Simulation summary

- amorphous InZnO_x (In/Zn = 1/5), Zn atom (neighbours O at 1.83, 1.86 and 1.95 Å; nearest metal Zn at 2.95 Å; 2.75 Å from the defect) at interstitial H (charge +1; as a hydroxyl; nearest metals Zn at 2.2 Å, Zn at 2.3 Å, Zn at 2.5 Å, Zn at 2.8 Å and Zn at 2.9 Å): LAK ΔSCF on r2SCAN geometries (remark: not checked against measurements; a learned potential made the glass; without the cell's charged background, about 0.2 eV higher per unit of positive charge) Zn 2p XPS binding energy shift vs. the mean over Zn atoms in the defect-free film 0.87 eV
- amorphous InGaZnO_x (In/Ga/Zn molar ratio 1/3/6), Zn atom (neighbours O at 1.86, 1.92, 1.98 and 1.99 Å; nearest metal Zn at 2.98 Å; 2.44 Å from the defect) at interstitial H (charge +1; as a hydroxyl; nearest metals Zn at 2.4 Å, Zn at 2.4 Å, Zn at 2.5 Å, Ga at 2.6 Å and Zn at 2.6 Å): LAK ΔSCF on r2SCAN geometries (remark: not checked against measurements; a learned potential made the glass; without the cell's charged background, about 0.2 eV higher per unit of positive charge) Zn 2p XPS binding energy shift vs. the mean over Zn atoms in the defect-free film -0.29 eV